PET-OMat-S (machine-learned potential) predicts that Mg substituting for Al (site 1 of 2) in rhombohedral Al4C3 in R-3m (1 in 16) has a substitution energy of 2.43 eV.
PBEsol predicts that tetragonal MoO2 (001) (film 4.8 angstroms in thickness) (remark: doubtful: it includes the strain energy of another functional's geometry) has a surface formation energy of 1.34 J m-2.
r2SCAN predicts that a substitutional N impurity at the O site (N_O) in layered NbLiO2 (site fraction 1/16) has a substitution energy of 3.24 eV.
LDA gives hexagonal Al2SeS in P63mc, no. 186 a mh* (harmonic average over directions) of 0.468 m₀.
LDA predicts that tetragonal Pb3STe2 (100) in I4/mmm, no. 139 (film 8.9 angstroms in thickness) has a computed VBM–CBM gap of 0.67 eV.
LAK predicts that R-Nb2O5 has a computed VBM–CBM gap of 2.99 eV. Experimentally, Nb2O5 (amorphous) has a band gap of 3.4 eV.
rev-vdW-DF2 predicts that a neutral Zr antisite on the Al site (Zr_Al) in AlZr2C MAX phase in P63/mmc, no. 194 (32-atom host supercell) has an electronic density of states near the Fermi level (within about 0.4 eV) of 0.495 states/eV per atom.
PBEsol gives a neutral Sb antisite on the Hf site (Sb_Hf) in rhombohedral Ni2HfSrSb2 in R3m, no. 160 (24-atom host supercell) an average outward displacement of the defect's nearest neighbors of -0.010 Å and a maximum displacement of a host atom from its unrelaxed position of 0.090 Å.
SevenNet-0 (machine-learned potential) gives Fe3PtNi2 in Cmmm (remark: without LO-TO splitting) a highest phonon wavenumber at q = 0 (without LO–TO splitting) of 234 cm-1.
PBEsol gives a neutral Ni vacancy defect (Vac_Ni) (next to 4 Ni, 4 Pd and 4 Pt) in tetragonal Ni4Pd2PtFe in P4mm, no. 99 (supercell size: 32 atoms, reference: pure elements) a defect formation enthalpy ΔHf of 1.55 eV.
PET-MAD-S 1.6 (machine-learned potential) gives a substitutional Si impurity at the Ge site (Si_Ge) in tetragonal PdIrGe in P4/nmm, no. 129 (site fraction 1/8) a substitution energy of -0.89 eV.
r2SCAN gives the (100) surface of Hf4PtCd in C2/m (17.3 Å film) a vacuum work function of 4.24 eV.
MACE-MPA-0 (machine-learned potential) gives AgSnTeSe in R3m a volume of 26.1 Å^3/atom.
PW91 predicts that LiFe6Si3Ge in R3m has an electronic density of states near the Fermi level (within about 0.4 eV) of 0.746 states/eV per atom, a spin polarisation of the electronic states near the Fermi level of -58.16 % and a largest on-site spin moment of 1.546 μB.
SevenNet-0 (machine-learned potential) predicts that tetragonal Zr3HfO8 in P-42m, no. 111 has a ΔEf of -3.39 eV per atom.
Stillinger-Weber (force field) gives tetragonal Cd4Te2SeS in P-42m, no. 111 a Hill-averaged shear modulus GH of 25.44 GPa, a Hill-averaged Young's modulus of 64.91 GPa, a maximum zone-centre vibrational frequency of the computational cell of 339.5 cm-1, an energy of mixing ΔE_mix (reference states: Cd4Se3S and Cd4Te3S, both in space group P-43m) of 9.578 meV/atom, a Poisson's ratio (Hill) of 0.276 and a polycrystalline longitudinal sound velocity of 3.812 km s⁻¹.
PBE predicts that cubic ZnCo2Ge (110) in Fm-3m, no. 225 (film 8.0 angstroms in thickness) (remark: doubtful: it includes the strain energy of another functional's geometry) has a surface formation energy of 1.22 J m-2.
PBE predicts that orthorhombic NbTaN2 in Imm2, no. 44 has an electronic density of states near the Fermi level (within about 0.2 eV) of 0.075 states/eV per atom.
PBE gives La4Mg3Zn in Im-3m an electronic density of states near the Fermi level (within about 0.4 eV) of 1.017 states/eV per atom.
PBE predicts that monoclinic Ga2Cd2ZnGeO8 in Cm, no. 8 (remark: doubtful) has a mh* (harmonic average over directions) of 2.829 m₀.
r2SCAN gives the (010) surface of Ta2WMo3 in Amm2 (4.6 Å film) (remark: doubtful) an electronic density of states near the Fermi level (within about 0.2 eV) of 1.180 states/eV per atom.
PBE predicts that Ir substituting for Pt in PtNi3Al4 in C2/m (1 in 4) (remark: doubtful: it includes the strain energy of another functional's geometry) has a substitution energy of 0.24 eV.
PBEsol gives the (110) surface of Fe4Ni in I4/m (4.4 Å film) a surface formation energy of 3.01 J m-2.
PBE+U gives a neutral P vacancy defect (Vac_P) in monoclinic Ti2MgP2O10 in P21/c, no. 14 (30-atom host supercell) a net spin magnetic moment per cell of 1 μB and a largest on-site spin moment of 0.453 μB.
PW91 predicts that a neutral S vacancy defect (Vac_S) (next to 2 Mo and 1 Re) in a sheet of ReMoS4 (supercell size: 36 atoms, reference: pure elements) has a defect formation enthalpy ΔHf of 1.33 eV.
PBE predicts that a neutral Al vacancy defect (Vac_Al) (site 1 of 5) in monoclinic Al7Cu in P2/m, no. 10 (supercell of 32 atoms, under copper-rich conditions) (remark: doubtful: it includes the strain energy of another functional's geometry) has a defect formation enthalpy ΔHf of 0.52 eV.
PBE predicts that a neutral Ta interstitial in TaW2MoSe8 in Pmm2 (24-atom cell, from the pure elements) (remark: doubtful: it includes the strain energy of another functional's geometry) has a defect formation enthalpy ΔHf of 4.16 eV.
PBEsol gives a neutral N vacancy defect (Vac_N) (site 1 of 2) in rhombohedral Hf4CN3 in R-3m, no. 166 (supercell size: 32 atoms, reference: pure elements) a defect formation enthalpy ΔHf of 3.50 eV.
PBE gives a neutral Te vacancy defect (Vac_Te) (site 2 of 2) in monoclinic TeSe in C2, no. 5 (supercell of 36 atoms, under selenium-rich conditions) (remark: doubtful) a defect formation enthalpy ΔHf of 0.62 eV.
PBE predicts that a substitutional Zn impurity at the Li site (Zn_Li) in rhombohedral AgLi in R-3m, no. 166 (site fraction 1/16) has an a-axis lattice constant of 2.922 Å, a c lattice constant of 13.48 Å, an average nearest-neighbor distance at the 12-coordinate dopant site of 2.838 Å and a change in cell volume per atom of -0.324 %.
PBEsol predicts that monoclinic CdZn5Mg2O8 in Pm, no. 6 has a volume of 12.3 Å^3/atom.
GFN1-xTB (tight binding) predicts that a neutral interstitial H atom (H_i) in Ge (32-atom host supercell) has an electronic density of states near the Fermi level (within about 0.4 eV) of 0.134 states/eV per atom.